DFT results

* α-tellurium dioxide, Fe substitutional on Te (Fe_Te): DFT-r2SCAN (remark: this charge state isn't settled) distance between Fe and its nearest neighbor O in the +5 charge state 1.68 angstrom, displacement of Fe from the lattice site in charge state +5 1.01 angstrom, distance between Fe and its nearest neighbor O in the +1 charge state 1.66 angstrom, displacement of Fe from the lattice site in charge state +1 0.32 angstrom, distance between Fe and its nearest neighbor O in the 0 charge state 1.75 angstrom, displacement of Fe from the lattice site in charge state 0 0.48 angstrom
* HZO in No. 4, Fe interstitial (Fe_i), an ordered alloy: DFT-HSE06 distance between Fe and its nearest neighbor O in the -1 charge state 1.95 angstrom, distance between Fe and its nearest neighbor O in the -2 charge state 2.08 angstrom